| crystal | system | theory | remark | ΔE of the deepest bound state found vs. the separated reactants [eV] |
|---|---|---|---|---|
| fluorinated β-Ga2O3 (010) surface with an F coverage of 11.6 nm⁻² | ligand transfer F* + SiCl4 → Cl* + SiFCl3, which hands Cl to a top Ga atom (originally bonded to 3 F and 2 O), 1.37 nm² cell | HSE06-D3(BJ)//r2SCAN+rVV10 | not checked against measurements; the surface is metastable, as it has a lower form | -1.68 |